Calculated properties

PBEsol predicts that Hf₂ZrAl (P4/mmm) has a resistivity ρ at 300 K of 32.2 uOhm cm.